Computed values

Formula  Symmetry  Case  Functional  Remark  Energy of formation [eV]
SnGeSb₄Te₈  P1̄  point defect Ge_Sb[0] (site 2 of 2), relative to the pure elements, supercell of 28 atoms  GGA-PBE  doubtful: it includes the strain energy of another functional's geometry  -0.17